DFT results

DFT (r2SCAN) run on La4Ni2Zn2BC (I4/mmm) finished: volume = 21.8 Å³/atom
HISS run on NbPt4 (I4/m) finished: volume = 15.3 Å³/atom